Simulation summary

With r²SCAN, we obtain for an O atom (bonded to 1 In and 2 Ga; 1.75 Å from the defect) at an O vacancy holding one H (charge +1; as H on metal; the missing O was bonded to 1 In and 2 Ga; nearest metals In at 1.6 Å, Ga at 1.9 Å, Ga at 3.2 Å, In at 3.2 Å and Ga at 3.3 Å) in amorphous In-Ga oxide (In:Ga = 2:1) (remark: not checked against measurements; a learned potential made the glass; includes a lasting rearrangement of the glass; without the cell's charged background, about 0.2 eV higher per unit of positive charge; with the core hole its sign may differ) an initial-state ΔBE(O 1s) vs. the O mean in the defect-free film of -0.27 eV and an initial-state contribution to the O 1s binding energy shift, referenced to the same atom with no defect present of 0.38 eV. Calculations on an O atom (bonded to 2 Ga and 1 Zn; 2.66 Å from the defect) at interstitial H (charge -1; as H on metal; nearest metals Zn at 1.6 Å, Ga at 1.8 Å, Ga at 2.9 Å, Zn at 3.1 Å and Zn at 3.2 Å) in amorphous Ga-Zn oxide (Ga:Zn = 2:1) with r²SCAN (remark: not checked against measurements; a learned potential made the glass; usually not the lowest form at this charge; without the cell's charged background, about 0.2 eV higher per unit of positive charge; with the core hole its sign may differ) yield an initial-state ΔBE(O 1s) vs. the O mean in the defect-free film of -0.23 eV and an initial-state contribution to the O 1s binding energy shift, referenced to the same atom with no defect present of -0.10 eV.